DFT results

| compound | case | method | closest O···Cu contact, O of the molecule to Cu of the surface [Å] | net Bader charge on the adsorbed molecule [e] |
|---|---|---|---|---|
| bare Cu(111) | tris(tert-butoxy)(hydroxy)silane adsorbed, 1.48 nm² cell | r2SCAN+rVV10 | 2.11 | -0.05 |